HSE06 predicts that ordered Ga0.2Al0.8P (I-4m2, no. 119) has a calculated lowest direct bandgap of 2.415 eV.

HISS predicts that RbBiIn2I6 (R3, no. 146) has a volume of 49 Å³ per atom.

PBEsol gives Al6As5Sb (C222, no. 21) (at 3 GPa) a lowest zone-centre optic mode frequency (negative when imaginary) of 69.44 cm-1, a κl,avg (300 K) of 35.16 W/(m·K) and a κl,avg (300 K, no isotope scattering) of 35.48 W/(m·K).

r2SCAN gives K2Tl3InI6 (C2) a mean distance d_avg of the 6 nearest atoms from the I site of 3.529 angstrom.

MACE-MPA-0 (machine-learned potential) predicts that KBa2SbO (P4/mmm, no. 123) has a bulk modulus B of 43 GPa.

r2SCAN gives CsK2LaI6 (R3, no. 146) (remark: doubtful) a hole conductivity effective mass (directional harmonic mean) of 5.120 m₀.

evGW0@PBEsol gives SrYF5 (P-1, no. 2) a calculated lowest direct bandgap of 9.716 eV.

PBEsol predicts that Sn2CN4 (Aea2) (+2.4% uniaxial strain along [001]) has a static εr of 12.

PET-MAD-S 1.6 (machine-learned potential) gives Pb7Se5Te2 (R-3m, no. 166) an enthalpy of formation of -0.6 eV/atom.

PET-MAD-S 1.6 (machine-learned potential) gives ordered Ta0.5Nb0.5Bi (Pmm2, no. 25) a volume of 23 Å³ per atom.

PBEsol gives BaCuBiTe3 (P21/m) a GH of 18.48 GPa, a Young's modulus E in the Hill approximation of 46.72 GPa, a VRH Poisson's ratio of 0.264, a polycrystalline P-wave velocity of 2.921 km s⁻¹ and a polycrystalline transverse sound velocity of 1.653 km s⁻¹.

rev-vdW-DF2 gives ordered Ge0.5Sn0.5Se (C2/m, no. 12) (remark: doubtful: differences from other cells or methods may come from unequal k-meshes, smearings or other settings) a maximum phonon frequency at Γ (simulation cell) of 148.7 cm-1.

PBEsol gives NbMo5W2 (P-4m2, no. 115) a bulk modulus B of 273 GPa.

PBEsol predicts that KTlPb2Cl6 (R3) (+2% biaxial strain in the (10-10) plane) has a volume of 33 Å³ per atom.

r2SCAN predicts that K3HCl2 (P-3m1, no. 164) (+0.75% uniaxial strain along [11-20]) has a calculated band gap Eg of 4.1 eV.

HSE06 gives Sn2PtS3Se3 (Cm, no. 8) (at 1 GPa) a calculated lowest direct bandgap of 1.851 eV.